Mg2ZnO3 in C2/m, #12, -3% biaxial strain in the (010) plane by PBE -> a-axis lattice constant 5.087 Å, unit-cell edge length b 9.252 Å, c-axis lattice parameter 5.078 Å, density 4.777 g/cc, average nearest-neighbor distance 2.068 Å, smallest first-neighbour distance of zinc 2.101 Å
NiRu in P4/mmm, #123 by PBEsol -> c13 228.3 GPa, c33 369.9 GPa, c44 195.8 GPa, Poisson's ratio (Hill) 0.300, speed of sound (longitudinal, polycrystalline) 6.446 km s⁻¹, polycrystalline transverse sound velocity 3.446 km s⁻¹
ordered PbS0.2Te0.8 in I4/mmm, #139, +2% biaxial strain in the (001) plane, other dimensions held by PBEsol (remark: doubtful) -> hole effective mass m_h* harmonically averaged over directions 0.125 m₀
V4NbN5 in R-3m, #166 by MACE-MPA-0 (machine-learned potential) -> c44 129.2 GPa, Poisson's ratio (Hill) 0.339, speed of sound (longitudinal, polycrystalline) 7.728 km s⁻¹, polycrystalline transverse sound velocity 3.813 km s⁻¹, Debye temperature from elastic constants 612.9 K